DFT results

At the LAK level, VGaFe$_{2}$ (space group P4/mmm) (in the VGaRu$_{2}$ lattice) (remark: doubtful) shows a net magnetic moment of 0.9 μB/atom.

According to SevenNet-0 (machine-learned potential), Ag$_{2}$ZnPbSe$_{4}$ (space group I-4) has a lowest optical phonon at the zone centre (negative if imaginary) of 28.11 cm⁻¹.

According to HSE06, PbCd$_{4}$SeTe$_{4}$ (space group R3m) has a calculated smallest direct gap of 1.220 eV.

According to GW (G0W0@HSE06), Mg2GeO4 (space group Fd-3m) (+3% uniaxial strain along [001], other dimensions held) has a calculated smallest direct gap of 6.402 eV. Measurements on Mg2GeO4 (spinel, Fd-3m) find an optical gap of 5.1 eV (film, spectroscopic ellipsometry).

According to HSE06, Sc$_{2}$RuAl (space group Fm-3m) (in the Sc$_{2}$RuCo lattice) has a calculated band gap of 0.0 eV.

According to HISS+SOC, Ta$_{3}$In (space group P4/mmm) (under biaxial strain of +2.4% in the (100) plane) (remark: without LO-TO splitting) has a highest zone-center phonon frequency of 184 cm-1.

At the PBEsol level, In3GaS2Se4 (space group Cm) shows a volume of 32 Å³/atom.

At the PBEsol+D3(BJ) level, In$_{2}$Ga$_{2}$Te$_{5}$S (space group Cm) (remark: doubtful: it includes the strain energy of another functional's geometry) shows an energy of mixing from InGaS3 and InGaTe3 in the Cmc21 structure of 35.78 meV/atom.

According to HISS, TiTaGaC (space group P-3m1) (under biaxial strain of -1.5% in the (0001) plane) has a density of states within about 0.2 eV of the Fermi level of 0.197 states/eV per atom, an energy relative to the unstrained cell of 8.814 meV/atom and a mean in-plane stress, positive in tension of -7.110 GPa.

At the r²SCAN level, GaAl3N4 (space group P-43m) (+1.5% biaxial strain in the (111) plane) shows a volume of 11 Å³/atom.

According to WC, Ba$_{2}$SrAg (space group P4/mmm) has a density of states within about 0.2 eV of the Fermi level of 0.989 states/eV per atom and a mean Fermi velocity of 2.889 10⁵ m/s.

At the r²SCAN level, NiSnP (space group F-43m) shows a density of states within about 0.2 eV of the Fermi level of 0.589 states/eV per atom and a mean Fermi velocity of 5.414 10⁵ m/s.